Computed values

compound; symmetry; theory; remark; result
antifluorite potassium hexabromoiridate; -; r²SCAN+SOC; doubtful: it includes the strain energy of another functional's geometry; enthalpy of formation -1.2 eV/atom
MoNbTaZrS8; Pmm2; vdW-DF-C09; doubtful: a missing or small moment may come from starting with too little spin, or none; "DOS within ~0.4 eV of E_F 0.527 states/eV per atom; maximum local spin moment 0.001 μ_B"